We ran r2SCAN meta-GGA on Zr2GaN [P6_3/mmc] and found that its spread of the superconducting gap over the Fermi surface in r2SCAN, with any correction for spin-orbit coupling is 105 %, its London penetration depth without defects in r2SCAN, with any correction for spin-orbit coupling is 59 nm, its coherence length without defects in r2SCAN, with any correction for spin-orbit coupling is 608 nm, its product of λ and the phonons' mean square energy in r2SCAN, with any correction for spin-orbit coupling is 317 meV² and its logarithmic mean energy of the phonons that couple is 17.2 meV.
We ran r2SCAN meta-GGA on ScV2MoC3H [R3m] and found that its spread of the superconducting gap over the Fermi surface in r2SCAN, with any correction for spin-orbit coupling is 32 %, its London penetration depth without defects in r2SCAN, with any correction for spin-orbit coupling is 73 nm, its coherence length without defects in r2SCAN, with any correction for spin-orbit coupling is 11 nm, its product of λ and the phonons' mean square energy in r2SCAN, with any correction for spin-orbit coupling is 1957 meV² and its logarithmic mean energy of the phonons that couple in r2SCAN, with any correction for spin-orbit coupling is 28.0 meV.
We ran r2SCAN meta-GGA on Ti6O [P-31c] and found that its spread of the superconducting gap over the Fermi surface in r2SCAN, with any correction for spin-orbit coupling is 122 %, its London penetration depth without defects in r2SCAN, with any correction for spin-orbit coupling is 110 nm, its coherence length without defects in r2SCAN, with any correction for spin-orbit coupling is 228 nm, its product of λ and the phonons' mean square energy in r2SCAN, with any correction for spin-orbit coupling is 236 meV² and its logarithmic mean energy of the phonons that couple in r2SCAN, with any correction for spin-orbit coupling is 16.4 meV.
When TlPb [P6_3/mmc] (spin-orbit: if heavy) is calculated with Eliashberg theory (on r2SCAN's linear response, with PBEsol's spin-orbit correction), the spread of the superconducting gap over the Fermi surface in r2SCAN, with any correction for spin-orbit coupling is 19 %.
We ran r2SCAN meta-GGA on YZr2N3 [I4/mmm] and found that its spread of the superconducting gap over the Fermi surface in r2SCAN, with any correction for spin-orbit coupling is 38 %, its London penetration depth without defects is 41 nm, its coherence length without defects in r2SCAN, with any correction for spin-orbit coupling is 85 nm, its product of λ and the phonons' mean square energy in r2SCAN, with any correction for spin-orbit coupling is 961 meV² and its logarithmic mean energy of the phonons that couple in r2SCAN, with any correction for spin-orbit coupling is 29.0 meV.
When ZrNb2C3 [Immm] is calculated with r2SCAN meta-GGA, the spread of the superconducting gap over the Fermi surface in r2SCAN, with any correction for spin-orbit coupling is 31 %, the London penetration depth without defects is 43 nm, the coherence length without defects in r2SCAN, with any correction for spin-orbit coupling is 62 nm, the product of λ and the phonons' mean square energy in r2SCAN, with any correction for spin-orbit coupling is 1253 meV² and the logarithmic mean energy of the phonons that couple in r2SCAN, with any correction for spin-orbit coupling is 28.1 meV.
We ran r2SCAN meta-GGA on Mg3B5C [P-62m] and found that its spread of the superconducting gap over the Fermi surface in r2SCAN, with any correction for spin-orbit coupling is 282 %, its London penetration depth without defects in r2SCAN, with any correction for spin-orbit coupling is 42 nm, its coherence length without defects in r2SCAN, with any correction for spin-orbit coupling is 581 nm, its product of λ and the phonons' mean square energy in r2SCAN, with any correction for spin-orbit coupling is 2376 meV² and its logarithmic mean energy of the phonons that couple in r2SCAN, with any correction for spin-orbit coupling is 67.7 meV.
We ran r2SCAN meta-GGA on Sc3AlN2 [P6_3/mmc] and found that its spread of the superconducting gap over the Fermi surface in r2SCAN, with any correction for spin-orbit coupling is 233 %, its London penetration depth without defects in r2SCAN, with any correction for spin-orbit coupling is 61 nm, its coherence length without defects in r2SCAN, with any correction for spin-orbit coupling is 433 nm, its product of λ and the phonons' mean square energy is 396 meV² and its logarithmic mean energy of the phonons that couple in r2SCAN, with any correction for spin-orbit coupling is 19.1 meV.
When scandium monosulfide (ScS) [P6_3/mmc] is calculated with r2SCAN meta-GGA, the spread of the superconducting gap over the Fermi surface in r2SCAN, with any correction for spin-orbit coupling is 47 %, the London penetration depth without defects in r2SCAN, with any correction for spin-orbit coupling is 77 nm, the coherence length without defects in r2SCAN, with any correction for spin-orbit coupling is 295 nm, the product of λ and the phonons' mean square energy in r2SCAN, with any correction for spin-orbit coupling is 278 meV² and the logarithmic mean energy of the phonons that couple in r2SCAN, with any correction for spin-orbit coupling is 21.3 meV.
We ran r2SCAN meta-GGA on ScTi4N5 [C2/m] and found that its spread of the superconducting gap over the Fermi surface in r2SCAN, with any correction for spin-orbit coupling is 51 %, its London penetration depth without defects in r2SCAN, with any correction for spin-orbit coupling is 47 nm, its coherence length without defects in r2SCAN, with any correction for spin-orbit coupling is 79 nm, its product of λ and the phonons' mean square energy in r2SCAN, with any correction for spin-orbit coupling is 1057 meV² and its logarithmic mean energy of the phonons that couple in r2SCAN, with any correction for spin-orbit coupling is 33.4 meV.
We ran r2SCAN meta-GGA on RbMnN2 [Fd-3m] and found that its spread of the superconducting gap over the Fermi surface in r2SCAN, with any correction for spin-orbit coupling is 20 %, its London penetration depth without defects in r2SCAN, with any correction for spin-orbit coupling is 58 nm, its coherence length without defects in r2SCAN, with any correction for spin-orbit coupling is 29 nm, its product of λ and the phonons' mean square energy in r2SCAN, with any correction for spin-orbit coupling is 1975 meV² and its logarithmic mean energy of the phonons that couple is 36.6 meV.
When Ti3NbN4 [P3m1] is calculated with r2SCAN meta-GGA, the spread of the superconducting gap over the Fermi surface in r2SCAN, with any correction for spin-orbit coupling is 37 %, the London penetration depth without defects in r2SCAN, with any correction for spin-orbit coupling is 57 nm, the coherence length without defects in r2SCAN, with any correction for spin-orbit coupling is 39 nm, the product of λ and the phonons' mean square energy in r2SCAN, with any correction for spin-orbit coupling is 1209 meV² and the logarithmic mean energy of the phonons that couple in r2SCAN, with any correction for spin-orbit coupling is 34.2 meV.
We ran r2SCAN meta-GGA on Zr2Nb2Zn [P4/mmm] and found that its spread of the superconducting gap over the Fermi surface in r2SCAN, with any correction for spin-orbit coupling is 56 %, its London penetration depth without defects in r2SCAN, with any correction for spin-orbit coupling is 62 nm, its coherence length without defects in r2SCAN, with any correction for spin-orbit coupling is 47 nm, its product of λ and the phonons' mean square energy in r2SCAN, with any correction for spin-orbit coupling is 222 meV², its logarithmic mean energy of the phonons that couple in r2SCAN, with any correction for spin-orbit coupling is 14.6 meV and its depairing current density without defects is 56 MA/cm².